β-Si₃N₄(0001) with 6.0 NH₂/nm² and 6.0 NH/nm², band of the less bonded N-H stretch of hydrogen-bonded NH2 bonded to Hf and Si (one mode per cell) at the reacting site before the step N-HfCl2(NH2)* + NH3 → N-HfCl(NH2)2* + HCl (earlier: HfCl4 binds at N-H and loses Cl as HCl, then NH3 replaces the grafted group's Cl with NH2, releasing HCl), 1.5 nm² per periodic cell; PBEsol (remark: such values missed their lab check in r2SCAN+rVV10); ω_harm 3398 cm-1
(101) surface of α-cristobalite SiO₂ with 4.9 Q³ silanols/nm², band of the antisymmetric C-H stretch of CH3 bonded to N (the lower in wavenumber of 2 such; 3 modes per cell) at the reacting site after the step Zn-O-H* + Hf(NMe2)4 → Zn-O-Hf(NMe2)3* + HNMe2 (earlier: ZnMe2 binds at O-H and loses Me as CH4, then H2O replaces the grafted group's Me with OH, releasing CH4), 1.6 nm² per periodic cell; PBEsol (remark: such values missed their lab check in r2SCAN+rVV10; the product may have lower forms); ω_harm (intensity-weighted mean) 2904 cm-1
polar orthorhombic HfO₂ [Pca2₁, #29], (Al(Hf)–N(O)) defect complex, charge +1, at a 3-fold site of O, C1 symmetry, local vibrational mode: the only one, mainly a stretch of O-N; RPBE at r2SCAN's lattice (remark: its lab check passed, but had no case like this); harmonic vibrational wavenumber 905 cm-1